The 1/2⟨110⟩ edge dislocation in Ni in Fm-3m (Burgers vector 1/2⟨110⟩, line along ⟨112⟩, glide plane (111), dipole array with cores 22 Å apart) was studied in RPBE (remark: not checked against measurements; includes a splitting whose width the cell sets), where its E_c at r_0 = b equals 0.140 eV/Å.
Within r2SCAN meta-GGA, the Shockley partial of 90° character in silicon carbide in F-43m (Burgers vector 1/6⟨112⟩, line along ⟨110⟩, glide plane (111), core structure: glide set, with the double-period reconstruction, dipole array with cores 15 Å apart) (remark: not checked against measurements) is found to have a mean core energy of the C and Si cores for a core radius of one Burgers vector of 0.554 eV/Å, an average line energy of the C- and Si-terminated dislocation cores, sum of core, elastic strain and fault terms of 1.337 eV/Å, a Kb²/4π of 0.378 eV/Å and an excess volume per unit length, mean of the C and Si cores of 0.7 Å³/Å.
The full screw dislocation in cadmium telluride in F-43m (Burgers vector 1/2⟨110⟩, line along ⟨110⟩, core structure: shuffle set, in the middle of a six-membered ring, dipole array with cores 23 Å apart) was studied in r2SCAN meta-GGA (remark: not checked against measurements), where its E_c at r_0 = b equals 0.193 eV/Å, its dislocation energy per unit length, including core and elastic contributions equals 0.350 eV/Å, its Kb²/4π equals 0.138 eV/Å and its ΔV/L of the dislocation equals -1.1 Å³/Å.
Within r2SCAN meta-GGA, the Frank partial of interstitial type in ZnTe in F-43m (Burgers vector 1/3⟨111⟩, line along ⟨110⟩, fault plane (111), lowest core structure found, dipole array with cores 22 Å apart) (remark: not checked against measurements) is found to have a mean core energy of the Te and Zn cores for a core radius of one Burgers vector of 0.626 eV/Å, an average line energy of the Te- and Zn-terminated dislocation cores, sum of core, elastic strain and fault terms of 0.773 eV/Å, a Kb²/4π of 0.228 eV/Å and an excess volume per unit length, mean of the Te and Zn cores of 1.1 Å³/Å.
The Shockley partial of 30° character in aluminum phosphide in F-43m (Burgers vector 1/6⟨112⟩, line along ⟨110⟩, glide plane (111), core structure: glide set, with its core atoms paired along the line, dipole array with cores 19 Å apart) was studied in r2SCAN meta-GGA (remark: not checked against measurements), where its mean core energy of the Al and P cores for a core radius of one Burgers vector equals 0.211 eV/Å, its average line energy of the Al- and P-terminated dislocation cores, sum of core, elastic strain and fault terms equals 0.459 eV/Å, its Kb²/4π equals 0.134 eV/Å and its excess volume per unit length, mean of the Al and P cores equals 1.1 Å³/Å.
The threading edge dislocation (TED) in indium nitride in P63mc (Burgers vector 1/3⟨11-20⟩, line along [0001], glide plane (1-100), core structure: 4 ring, dipole array with cores 20 Å apart) was studied in r2SCAN meta-GGA (remark: not checked against measurements; the cell has little or no gap, so it may not be converged), where its E_c at r_0 = b equals 0.718 eV/Å and its dislocation energy per unit length, including core and elastic contributions equals 1.630 eV/Å.
Within r2SCAN meta-GGA, the threading screw (c-type) dislocation in AlN in P63mc (Burgers vector [0001], line along [0001], core structure: double 6 ring, with bonds between like atoms, dipole array with cores 19 Å apart) (remark: not checked against measurements) is found to have an E_c at r_0 = b of 3.610 eV/Å, a dislocation energy per unit length, including core and elastic contributions of 4.691 eV/Å, a Kb²/4π of 1.522 eV/Å and a ΔV/L of the dislocation of -0.9 Å³/Å.
The full screw dislocation in indium arsenide in F-43m (Burgers vector 1/2⟨110⟩, line along ⟨110⟩, core structure: shuffle set, in the middle of a six-membered ring, dipole array with cores 21 Å apart) was studied in r2SCAN meta-GGA (remark: not checked against measurements; the cell has little or no gap, so it may not be converged), where its E_c at r_0 = b equals 0.323 eV/Å and its dislocation energy per unit length, including core and elastic contributions equals 0.597 eV/Å.